Simulation summary

single Sr atom on free-standing graphene with a six-atom vacancy (one ring removed) whose 6 edge atoms are each terminated by one F; RPBE on r2SCAN+rVV10 geometries (remark: the same calculation in r2SCAN+rVV10 missed its lab check); energy at the top of the pass-through barrier, relative to the atom far from the sheet: -0.46 eV; energy of the penetration transition state referenced to the adatom on the pristine sheet: -0.09 eV
rhenium-doped R3m InGaZnO4 with a dopant concentration of 1.4×10²¹ cm⁻³ (11.1% of the gallium sites), layered Ga/Zn ordering, periodically repeated neutral impurities of Cs symmetry, r2SCAN lattice of the pure host crystal, spin-orbit coupling not included; LAK on r2SCAN geometries (remark: not checked against measurements); theoretical host Eg without dopants: 1.981 eV
Ni substituting for Al at the Σ5 (310)[001] symmetric tilt grain boundary in θ-CuAl2, solute coverage of 1.1 nm⁻²; r2SCAN + Landauer transport (remark: this method missed its lab check on pure metals' clean boundaries; may include another fault beside the boundary; may not be converged); solute contribution to the specific grain boundary resistance: 0.070 fΩ m²; RA: 0.572 fΩ m²; mean electron reflection probability: 34.7 %; area-normalized Landauer conductance: 0.6054 ×10¹⁵ S/m²
second transition state in the aqueous cleavage of the Si-N bond of Si(OSiH3)2(NH2)-NHSiH3 (a cluster model of silicon oxynitride) by F⁻ with NH4⁺, 3 further explicit waters, etchant at 1 mol/L, its parts already together, associative path; at this point: H transfer; ωB97M-V/SMD//B3LYP-D4; Wiberg bond order between the central Si and the leaving N: 0.78; IAO charge on the central Si atom: 1.83 e; leaving N atom charge (IAO): -1.17 e
tin at a Σ7 (321)[-111] symmetrical tilt grain boundary in face-centered cubic rhodium, dopant on Rh site, 1.23 dopant atoms/nm²; r²SCAN; shortest Sn–Rh interatomic distance: 2.55 Å; Bader charge on the tin solute: 0.89 e; extra boundary-normal displacement of the grains compared with the clean boundary (positive = expansion): 0.06 Å
a-InGaZnO (In:Ga:Zn = 1:1:4), 11 O atoms (those within 4 Å of the defect) at interstitial H (charge -1; as H on metal; nearest metals Zn at 1.7 Å, In at 2.0 Å, Zn at 2.8 Å, In at 3.3 Å and Zn at 3.4 Å); r²SCAN (remark: not checked against measurements; a learned potential made the glass; usually not the lowest form at this charge; without the cell's charged background, about 0.2 eV higher per unit of positive charge); average O 1s XPS binding-energy shift (initial-state approximation, referenced to the same atoms without the defect): -0.15 eV
InSb (F-43m) with N on 1.56% of the Sb sites (2.3×10²⁰ cm⁻³), periodic array of neutral dopants, at the undoped r2SCAN+rVV10 lattice, site symmetry -43m; r²SCAN (remark: not checked against measurements); average N nearest-neighbor distance: 2.279 Å; distance of N from the ideal lattice position: 0.00 Å; mean bond distance between the atom to be replaced and its first neighbours in the perfect host crystal: 2.824 Å
tetragonal iridium oxide (P4_2/mnm), solute Mn atoms, chemical-potential range limited by precipitation of the pure elements or by vacancies forming spontaneously, without other compounds as competing phases; optB86b-vdW on r2SCAN geometries (remark: the same calculation in r2SCAN missed its lab check; this route is in doubt); equilibrium activation energy for diffusion by the Ir vacancy mechanism, relative to its most stable site (Ir-rich limit): 7.18 eV; equilibrium activation energy Q for diffusion via Ir vacancies in the O-rich limit, measured from its lowest-energy site: 4.34 eV
TiN/o-Hf0.5Zr0.5O2/TiN stack in short circuit ((001)-oriented Pca2_1 film, Ti-terminated (111) electrodes), 8 cation planes thick, ordered alloy, rock-salt TiN strained to fit the film, abrupt single-domain model, polarization counted from cubic fluorite, with 1/2 O removed and 1/2 F added for each outermost cation at its top interface, polarized toward the top interface, at the interface that the polarization points away from; r2SCAN+rVV10 (remark: not checked against measurements); areal density of contacts between hafnium in the film and titanium in the electrode: 12.6 per nm²; d_min(Hf_film–Ti_electrode): 2.94 Å; average length of interfacial contacts between Hf atoms of the film and Ti atoms of the electrode: 3.40 Å
Si0.5Ge0.5(001)/SiO2 interface with Si0.5Ge0.5 pseudomorphically strained to Si, Si dangling bond (backed by two Si and one Ge, a centre of the Pb family) near the interface, 0.9 Å into the Si0.5Ge0.5 from interface 1, total charge 0, reaction: Si-H + H′2 → Si-H′ + HH′; HSE (remark: one path at one site in one model; the products have a lower arrangement; this method missed its lab check); reverse reaction barrier: 2.40 eV; reaction energy: 0.10 eV
vapor-phase silylation Ru(CH2CHCH2)2(1,5-cod) + Si2H6 → Ru(CH2CHCH2)(SiH3)(1,5-cod) + SiH3CH2CHCH2, cod: 1,5-cyclooctadiene; ωB97M-V//ωB97X-D3(BJ) (remark: not checked against measurements); H(products) − H(reactants) at 298 K: 18.8 kJ mol⁻¹; Gibbs free energy of reaction at 100 °C and 1 bar: -2.5 kJ mol⁻¹; Gibbs free energy of reaction at 200 °C and 1 bar: -7.6 kJ mol⁻¹; Gibbs free energy of reaction at 300 °C and 1 bar: -12.6 kJ mol⁻¹; Gibbs free energy of reaction at 400 °C and 1 bar: -17.4 kJ mol⁻¹
O diffusion along the coincidence interface of Ru(0001) with Al-terminated α-Al2O3(0001), 3:1 coincidence cell, rotation angle 30°, Al2O3 strained by -1.6% and -1.6%; GGA-PBEsol (remark: the same calculation in r2SCAN missed its lab check; an idealized interface; some host atoms leave their sites in the lowest form; the cell's two interfaces act on each other across the thin layer); relative energy of interstitial O, referenced to the most stable O state there: 0.00 eV